With r²SCAN, we obtain for Ni<sub>5</sub>GeP<sub>2</sub> (Immm, no. 71) a hyperbolic bandwidth of 0.00 eV and a mean imaginary part of the interband dielectric function from 800 to 2500 nm of 41.